Formula	Space group	Method	C_abs/V of a small sphere in water (400–700 nm) [μm²/μm³]	C_abs/V of a small sphere in water (700–1350 nm) [μm²/μm³]
BaCa2Al2Ge2	Immm	r²SCAN	11	4.7
La3Rh4In2	C2/m	r²SCAN	15	5.6
ZrBi	Cmcm	r²SCAN	12	4.1
ZrZnGe	P4/nmm	r²SCAN	11	5.3
Hf2InN	R-3m	r²SCAN	13	4.7
Ti3Pt4Zn2	C2/m	r²SCAN	13	4.8
CeIrGeH	P-6m2	r²SCAN	18	3.8
NiIr3	I4/mmm	r²SCAN	7.0	1.9
ZrTa4S8	P63/mmc	r²SCAN	10	3.5
Ti3Pt7	C2/m	r²SCAN	7.3	3.1
LaCoNiP2	I-4m2	r²SCAN	20	6.9
NbMnP	P-62m	r²SCAN	13	4.1